## the Al vacancy on Al-terminated D513 Ni2Al3(10-10), ideal cut, lowest-energy termination
r2SCAN results
remark: not checked against measurements
Vineyard attempt frequency along [010]: 38 THz
abs(ν‡), imaginary mode at the transition state, along [010]: 1.6 THz

## surface reaction CH2CCHCCH2_ads → CH2CCH_ads + CH2C_ads at the Al/Sc-terminated (111) surface of Al3Sc
rev-vdW-DF2 results
remark: not checked against measurements
reaction energy for separately adsorbed reactants and products: 0.20 eV